Simulation summary

We ran r2SCAN+rVV10 on Ba8Rh3S (R-3m) and found that its Ba 5p orbital occupancy per atom is 6.0, its occupied Ba 5p band centre relative to E<sub>F</sub> is -13.96 eV, its Rh 4d orbital occupancy per atom is 9.1, its occupied Rh 4d band centre relative to E<sub>F</sub> is -1.70 eV, its S 3p orbital occupancy per atom is 5.5 and its occupied S 3p band centre relative to E<sub>F</sub> is -3.59 eV.
When Mg<sub>17</sub>AgZn<sub>11</sub> (Cm) is calculated with r2SCAN meta-GGA, the Ag 4d orbital occupancy per atom is 9.9, the occupied Ag 4d band centre relative to E<sub>F</sub> is -5.59 eV, the Zn 3d orbital occupancy per atom is 10 and the occupied Zn 3d band centre relative to E<sub>F</sub> is -7.68 eV.
We ran r2SCAN+U on Sr<sub>3</sub>Ti<sub>5</sub>O<sub>12</sub> (C2/c) and found that its Ti 3d orbital occupancy per atom is 2.0, its centroid of the occupied Ti 3d PDOS (E<sub>VBM</sub> = 0) is -4.57 eV, its O 2p orbital occupancy per atom is 5.0 and its centroid of the occupied O 2p PDOS (E<sub>VBM</sub> = 0) is -4.54 eV.
When Ba2ScHO3 (I4mm) is calculated with r2SCAN meta-GGA, the Ba 5p orbital occupancy per atom is 5.9, the centroid of the occupied Ba 5p PDOS (E<sub>VBM</sub> = 0) is -10.85 eV, the Sc 3d orbital occupancy per atom is 1.4, the centroid of the occupied Sc 3d PDOS (E<sub>VBM</sub> = 0) is -1.77 eV, the O 2p orbital occupancy per atom is 5.2 and the centroid of the occupied O 2p PDOS (E<sub>VBM</sub> = 0) is -1.28 eV.
When CaIrGa<sub>4</sub> (Pmma) is calculated with r2SCAN meta-GGA, the Ir 5d orbital occupancy per atom is 8.1, the occupied Ir 5d band centre relative to E<sub>F</sub> is -3.27 eV, the Ga 4s orbital occupancy per atom is 1.1, the occupied Ga 4s band centre relative to E<sub>F</sub> is -6.47 eV, the Ga 4p orbital occupancy per atom is 2.2 and the occupied Ga 4p band centre relative to E<sub>F</sub> is -3.45 eV.
When RbKPtC<sub>2</sub> (P3m1) is calculated with r2SCAN meta-GGA, the Rb 4p orbital occupancy per atom is 6.0, the centroid of the occupied Rb 4p PDOS (E<sub>VBM</sub> = 0) is -11.56 eV, the K 3p orbital occupancy per atom is 6.0, the centroid of the occupied K 3p PDOS (E<sub>VBM</sub> = 0) is -14.59 eV, the Pt 5d orbital occupancy per atom is 9.1 and the centroid of the occupied Pt 5d PDOS (E<sub>VBM</sub> = 0) is -1.99 eV.
When Cd<sub>3</sub>Te<sub>2</sub>Se (Cc) is calculated with r2SCAN+rVV10, the Cd 4d orbital occupancy per atom is 10, the centroid of the occupied Cd 4d PDOS (E<sub>VBM</sub> = 0) is -8.21 eV, the Te 5s orbital occupancy per atom is 1.9, the centroid of the occupied Te 5s PDOS (E<sub>VBM</sub> = 0) is -10.69 eV, the Te 5p orbital occupancy per atom is 5.1 and the centroid of the occupied Te 5p PDOS (E<sub>VBM</sub> = 0) is -1.88 eV.
We ran r2SCAN+rVV10 on LaY<sub>2</sub>AcSe<sub>4</sub> (P2/m) and found that its La 5d orbital occupancy per atom is 2.2, its La 4f orbital occupancy per atom is 0.2, its occupied La 4f band centre relative to E<sub>F</sub> is -2.11 eV, its Y 4d orbital occupancy per atom is 2.1, its Ac 6d orbital occupancy per atom is 2.3 and its Ac 5f orbital occupancy per atom is 0.4.
When C<sub>12</sub>H<sub>8</sub>S<sub>4</sub> (P-1) is calculated with r2SCAN+rVV10, the C 2p orbital occupancy per atom is 3.1, the H 1s orbital occupancy per atom is 0.7, the centroid of the occupied H 1s PDOS (E<sub>VBM</sub> = 0) is -5.82 eV, the S 3p orbital occupancy per atom is 4.1 and the centroid of the occupied S 3p PDOS (E<sub>VBM</sub> = 0) is -2.86 eV.
When CsH<sub>2</sub>I<sub>3</sub> (P-1) is calculated with r2SCAN+rVV10, the Cs 5p orbital occupancy per atom is 6.0, the centroid of the occupied Cs 5p PDOS (E<sub>VBM</sub> = 0) is -7.48 eV, the H 1s orbital occupancy per atom is 0.7, the centroid of the occupied H 1s PDOS (E<sub>VBM</sub> = 0) is -4.63 eV, the I 5p orbital occupancy per atom is 5.3 and the centroid of the occupied I 5p PDOS (E<sub>VBM</sub> = 0) is -1.25 eV.
We ran r2SCAN meta-GGA on Ba<sub>3</sub>In<sub>2</sub> (I4/mmm) and found that its Ba 5p orbital occupancy per atom is 6.0, its occupied Ba 5p band centre relative to E<sub>F</sub> is -14.41 eV, its In 5s orbital occupancy per atom is 1.7, its occupied In 5s band centre relative to E<sub>F</sub> is -5.07 eV, its In 5p orbital occupancy per atom is 2.8 and its occupied In 5p band centre relative to E<sub>F</sub> is -1.09 eV.
When AgCu<sub>3</sub>Ta<sub>4</sub>O<sub>12</sub> (Im-3) is calculated with r2SCAN meta-GGA, the O 2p orbital occupancy per atom is 5.0 and the centroid of the occupied O 2p PDOS (E<sub>VBM</sub> = 0) is -5.71 eV.
When SrAu<sub>3</sub>Zn<sub>2</sub> (P6/mmm) is calculated with r2SCAN meta-GGA, the Au 5d orbital occupancy per atom is 9.8, the occupied Au 5d band centre relative to E<sub>F</sub> is -4.87 eV, the Zn 3d orbital occupancy per atom is 10 and the occupied Zn 3d band centre relative to E<sub>F</sub> is -7.68 eV.
We ran r2SCAN meta-GGA on BaCaB12 (Fm-3m) and found that its Ba 5p orbital occupancy per atom is 5.9, its occupied Ba 5p band centre relative to E<sub>F</sub> is -12.27 eV, its B 2p orbital occupancy per atom is 2.5 and its occupied B 2p band centre relative to E<sub>F</sub> is -4.31 eV.
When ScPtGa2 (Cmcm) is calculated with r2SCAN meta-GGA, the Sc 3d orbital occupancy per atom is 1.8, the occupied Sc 3d band centre relative to E<sub>F</sub> is -2.15 eV, the Pt 5d orbital occupancy per atom is 8.9, the occupied Pt 5d band centre relative to E<sub>F</sub> is -3.95 eV, the Ga 4s orbital occupancy per atom is 1.1 and the occupied Ga 4s band centre relative to E<sub>F</sub> is -7.08 eV.
We ran r2SCAN+U on K<sub>2</sub>PbPuCl<sub>8</sub> (P2/m) and found that its K 3p orbital occupancy per atom is 6.0, its centroid of the occupied K 3p PDOS (E<sub>VBM</sub> = 0) is -11.88 eV, its Pb 6s orbital occupancy per atom is 2.0, its centroid of the occupied Pb 6s PDOS (E<sub>VBM</sub> = 0) is -6.13 eV, its Pb 6p orbital occupancy per atom is 1.1 and its Pu 6d orbital occupancy per atom is 2.2.
When C<sub>4</sub>H<sub>14</sub>F<sub>5</sub>N<sub>2</sub>Sc (Ibam) is calculated with r2SCAN+rVV10, the C 2p orbital occupancy per atom is 3.1, the centroid of the occupied C 2p PDOS (E<sub>VBM</sub> = 0) is -2.96 eV, the F 2p orbital occupancy per atom is 5.6 and the centroid of the occupied F 2p PDOS (E<sub>VBM</sub> = 0) is -1.12 eV.
When La<sub>2</sub>IrPd<sub>3</sub>Si<sub>4</sub> (P-4m2) is calculated with r2SCAN meta-GGA, the Pd 4d orbital occupancy per atom is 9.2, the occupied Pd 4d band centre relative to E<sub>F</sub> is -4.21 eV, the Si 3p orbital occupancy per atom is 2.8 and the occupied Si 3p band centre relative to E<sub>F</sub> is -3.58 eV.
When MgZrSb<sub>2</sub> (P-3m1) is calculated with r2SCAN+rVV10, the Zr 4d orbital occupancy per atom is 3.0, the occupied Zr 4d band centre relative to E<sub>F</sub> is -2.52 eV, the Sb 5s orbital occupancy per atom is 1.7, the occupied Sb 5s band centre relative to E<sub>F</sub> is -9.52 eV, the Sb 5p orbital occupancy per atom is 4.1 and the occupied Sb 5p band centre relative to E<sub>F</sub> is -2.72 eV.
When SrCaB<sub>2</sub>O<sub>5</sub> (Pbca) is calculated with r2SCAN meta-GGA, the B 2p orbital occupancy per atom is 1.1, the centroid of the occupied B 2p PDOS (E<sub>VBM</sub> = 0) is -4.10 eV, the O 2p orbital occupancy per atom is 5.1 and the centroid of the occupied O 2p PDOS (E<sub>VBM</sub> = 0) is -2.33 eV.
When Mg<sub>14</sub>NiBi (P-6m2) is calculated with r2SCAN meta-GGA, the Ni 3d orbital occupancy per atom is 9.1, the occupied Ni 3d band centre relative to E<sub>F</sub> is -1.29 eV, the Bi 6s orbital occupancy per atom is 2.0, the occupied Bi 6s band centre relative to E<sub>F</sub> is -11.56 eV, the Bi 6p orbital occupancy per atom is 4.7 and the occupied Bi 6p band centre relative to E<sub>F</sub> is -3.46 eV.
We ran r2SCAN+rVV10 on Bi2AsSe (P2/c) and found that its Bi 6s orbital occupancy per atom is 1.9, its occupied Bi 6s band centre relative to E<sub>F</sub> is -11.14 eV, its Bi 6p orbital occupancy per atom is 2.7, its As 4s orbital occupancy per atom is 1.8, its occupied As 4s band centre relative to E<sub>F</sub> is -10.85 eV and its As 4p orbital occupancy per atom is 3.6.
When K<sub>2</sub>LuIrO<sub>6</sub> (Fm-3m) is calculated with r2SCAN meta-GGA, the K 3p orbital occupancy per atom is 5.9, the occupied K 3p band centre relative to E<sub>F</sub> is -12.01 eV, the Lu 5d orbital occupancy per atom is 1.3, the occupied Lu 5d band centre relative to E<sub>F</sub> is -3.19 eV, the Lu 4f orbital occupancy per atom is 14 and the occupied Lu 4f band centre relative to E<sub>F</sub> is -2.56 eV.
When Y<sub>3</sub>Bi<sub>2</sub>As (I4/mmm) is calculated with r2SCAN+rVV10, the Y 4d orbital occupancy per atom is 1.9, the Bi 6s orbital occupancy per atom is 1.6, the occupied Bi 6s band centre relative to E<sub>F</sub> is -10.80 eV, the Bi 6p orbital occupancy per atom is 3.8, the occupied Bi 6p band centre relative to E<sub>F</sub> is -2.24 eV and the As 4s orbital occupancy per atom is 1.6.